DFT results

With r2SCAN+rVV10, we obtain for monoclinic Cs2CeAg2Te4 (C2/m) a ⟨V_Bader⟩(Cs) of 38.8 Å3, a ⟨V_Bader⟩(Ag) of 22.5 Å3, a ⟨V_Bader⟩(Ce) of 21.3 Å3 and a ⟨V_Bader⟩(Te) of 43.2 Å3.

With r2SCAN meta-GGA, we obtain for tetragonal Ag2CuSbS4 (I-42m) a ⟨V_Bader⟩(Ag) of 21.9 Å3, a ⟨V_Bader⟩(Cu) of 14.1 Å3, a ⟨V_Bader⟩(Sb) of 20.1 Å3 and a ⟨V_Bader⟩(S) of 25.3 Å3.

Calculations on tetragonal LaCuGa2Al4 (P4/mmm) with r2SCAN meta-GGA yield a ⟨V_Bader⟩(La) of 22.7 Å3, a ⟨V_Bader⟩(Cu) of 25.7 Å3, a ⟨V_Bader⟩(Ga) of 26.7 Å3 and a ⟨V_Bader⟩(Al) of 11.6 Å3.

Calculations on monoclinic LiOH·H2O (C2/m) with r2SCAN+rVV10 yield a ⟨V_Bader⟩(Li) of 3.0 Å3, a ⟨V_Bader⟩(O) of 17.7 Å3 and a ⟨V_Bader⟩(H) of 1.8 Å3.

With r2SCAN+U, we obtain for monoclinic RbMn3O8 (C2/m) a ⟨V_Bader⟩(Rb) of 25.7 Å3, a ⟨V_Bader⟩(Mn) of 7.4 Å3 and a ⟨V_Bader⟩(O) of 15.2 Å3.

Calculations on hexagonal MgRh6Bi4 (P-6m2) with r2SCAN meta-GGA yield a ⟨V_Bader⟩(Mg) of 8.1 Å3, a ⟨V_Bader⟩(Rh) of 19.5 Å3 and a ⟨V_Bader⟩(Bi) of 21.8 Å3.

Calculations on hexagonal Sc10Ga3Sb3 (P-62m) with r2SCAN meta-GGA yield a ⟨V_Bader⟩(Sc) of 14.3 Å3, a ⟨V_Bader⟩(Ga) of 32.6 Å3 and a ⟨V_Bader⟩(Sb) of 36.3 Å3.

Calculations on LiTlNpCl6 (P-31c) with r2SCAN+U yield a ⟨V_Bader⟩(Li) of 3.8 Å3, a ⟨V_Bader⟩(Tl) of 34.0 Å3, a ⟨V_Bader⟩(Np) of 18.4 Å3 and a ⟨V_Bader⟩(Cl) of 34.3 Å3.

Calculations on monoclinic Cu3S2F2 (P2_1/c) with r2SCAN meta-GGA yield a ⟨V_Bader⟩(Cu) of 12.2 Å3, a ⟨V_Bader⟩(S) of 22.4 Å3 and a ⟨V_Bader⟩(F) of 13.5 Å3.

Calculations on tetragonal Sc2Ni2Au (P4/mbm) with r2SCAN meta-GGA yield a ⟨V_Bader⟩(Sc) of 10.5 Å3, a ⟨V_Bader⟩(Ni) of 17.1 Å3 and a ⟨V_Bader⟩(Au) of 24.7 Å3.

With r2SCAN meta-GGA, we obtain for orthorhombic Sr6Zn2Bi (Immm) a ⟨V_Bader⟩(Sr) of 30.6 Å3, a ⟨V_Bader⟩(Zn) of 47.4 Å3 and a ⟨V_Bader⟩(Bi) of 69.4 Å3.

Calculations on tetragonal MgCo4Al8 (I4/mmm) with r2SCAN meta-GGA yield a ⟨V_Bader⟩(Mg) of 5.9 Å3, a ⟨V_Bader⟩(Co) of 23.4 Å3 and a ⟨V_Bader⟩(Al) of 9.8 Å3.

With r2SCAN meta-GGA, we obtain for Sr2Pd6GaP (R-3m) a ⟨V_Bader⟩(Sr) of 19.9 Å3, a ⟨V_Bader⟩(Pd) of 22.3 Å3, a ⟨V_Bader⟩(Ga) of 15.1 Å3 and a ⟨V_Bader⟩(P) of 14.8 Å3.

Calculations on PtRuO4 (I41md) with r2SCAN meta-GGA yield a ⟨V_Bader⟩(Pt) of 12.3 Å3, a ⟨V_Bader⟩(Ru) of 10.7 Å3 and a ⟨V_Bader⟩(O) of 10.3 Å3.

With r2SCAN meta-GGA, we obtain for monoclinic Mo3Al2Si4 (C2) a ⟨V_Bader⟩(Mo) of 17.3 Å3, a ⟨V_Bader⟩(Al) of 6.2 Å3 and a ⟨V_Bader⟩(Si) of 15.2 Å3.

Calculations on monoclinic MnCo4Zn (C2/m) with r2SCAN meta-GGA yield a ⟨V_Bader⟩(Mn) of 11.2 Å3, a ⟨V_Bader⟩(Co) of 11.8 Å3 and a ⟨V_Bader⟩(Zn) of 11.9 Å3.

Calculations on triclinic C2H5Cd2N5O8S2 (P-1) with r2SCAN+rVV10 yield a ⟨V_Bader⟩(Cd) of 14.5 Å3, a ⟨V_Bader⟩(C) of 4.8 Å3, a ⟨V_Bader⟩(O) of 14.6 Å3, a ⟨V_Bader⟩(N) of 14.2 Å3, a ⟨V_Bader⟩(H) of 2.8 Å3 and a ⟨V_Bader⟩(S) of 3.5 Å3.

Calculations on Zn3Mn3O8 (C2/m) with r2SCAN+U yield a ⟨V_Bader⟩(Zn) of 10.0 Å3, a ⟨V_Bader⟩(Mn) of 7.4 Å3 and a ⟨V_Bader⟩(O) of 11.9 Å3.

With r2SCAN meta-GGA, we obtain for tetragonal CaCu2GeSe4 (I-42m) a ⟨V_Bader⟩(Ca) of 15.8 Å3, a ⟨V_Bader⟩(Cu) of 16.2 Å3, a ⟨V_Bader⟩(Ge) of 16.0 Å3 and a ⟨V_Bader⟩(Se) of 31.9 Å3.

With r2SCAN+rVV10, we obtain for orthorhombic TiVSe2I2 (Imm2) a ⟨V_Bader⟩(Ti) of 10.6 Å3, a ⟨V_Bader⟩(V) of 11.4 Å3, a ⟨V_Bader⟩(Se) of 31.2 Å3 and a ⟨V_Bader⟩(I) of 37.0 Å3.

With r2SCAN meta-GGA, we obtain for orthorhombic Zr4NiCu (Cmmm) a ⟨V_Bader⟩(Zr) of 18.1 Å3, a ⟨V_Bader⟩(Ni) of 20.0 Å3 and a ⟨V_Bader⟩(Cu) of 19.0 Å3.

With r2SCAN meta-GGA, we obtain for orthorhombic Ca3Zn8Sn3 (Immm) a ⟨V_Bader⟩(Ca) of 14.4 Å3, a ⟨V_Bader⟩(Zn) of 19.7 Å3 and a ⟨V_Bader⟩(Sn) of 29.1 Å3.

Calculations on rhombohedral TlSrTeI (R3m) with r2SCAN+rVV10 yield a ⟨V_Bader⟩(Tl) of 36.8 Å3, a ⟨V_Bader⟩(Sr) of 20.6 Å3, a ⟨V_Bader⟩(Te) of 49.1 Å3 and a ⟨V_Bader⟩(I) of 53.8 Å3.

Calculations on FrNp2O6 (P-1) with r2SCAN+U yield a ⟨V_Bader⟩(Fr) of 45.8 Å3, a ⟨V_Bader⟩(Np) of 15.0 Å3 and a ⟨V_Bader⟩(O) of 16.8 Å3.

With r2SCAN+rVV10, we obtain for Tl3SnBr6 (R-3) a ⟨V_Bader⟩(Tl) of 34.2 Å3, a ⟨V_Bader⟩(Sn) of 18.5 Å3 and a ⟨V_Bader⟩(Br) of 37.8 Å3.

Calculations on orthorhombic LiMoO2(PO4) (Pbcn) with r2SCAN meta-GGA yield a ⟨V_Bader⟩(Li) of 3.2 Å3, a ⟨V_Bader⟩(Mo) of 8.9 Å3, a ⟨V_Bader⟩(P) of 2.8 Å3 and a ⟨V_Bader⟩(O) of 16.7 Å3.

Calculations on trigonal Ra3HfSn2O9 (P-3m1) with r2SCAN meta-GGA yield a ⟨V_Bader⟩(Ra) of 24.1 Å3, a ⟨V_Bader⟩(Hf) of 9.9 Å3, a ⟨V_Bader⟩(Sn) of 9.9 Å3 and a ⟨V_Bader⟩(O) of 13.2 Å3.

Calculations on La6CoNi2 (P21/c) with r2SCAN meta-GGA yield a ⟨V_Bader⟩(La) of 30.3 Å3, a ⟨V_Bader⟩(Co) of 23.0 Å3 and a ⟨V_Bader⟩(Ni) of 27.6 Å3.

Calculations on orthorhombic Rh2IrPt2 (Immm) with r2SCAN meta-GGA yield a ⟨V_Bader⟩(Rh) of 13.2 Å3, a ⟨V_Bader⟩(Ir) of 15.0 Å3 and a ⟨V_Bader⟩(Pt) of 15.4 Å3.

With r2SCAN meta-GGA, we obtain for monoclinic ScTi5N4 (C2/m) a ⟨V_Bader⟩(Sc) of 8.2 Å3, a ⟨V_Bader⟩(Ti) of 12.1 Å3 and a ⟨V_Bader⟩(N) of 12.0 Å3.

Calculations on orthorhombic LiZnIn2Br5 (Cmc2_1) with r2SCAN+rVV10 yield a ⟨V_Bader⟩(Li) of 4.0 Å3, a ⟨V_Bader⟩(Zn) of 13.5 Å3, a ⟨V_Bader⟩(In) of 29.3 Å3 and a ⟨V_Bader⟩(Br) of 36.5 Å3.

With r2SCAN+U, we obtain for monoclinic AgFe(SeO4)2 (C2/m) a ⟨V_Bader⟩(Ag) of 19.4 Å3, a ⟨V_Bader⟩(Fe) of 7.5 Å3, a ⟨V_Bader⟩(Se) of 8.4 Å3 and a ⟨V_Bader⟩(O) of 14.9 Å3.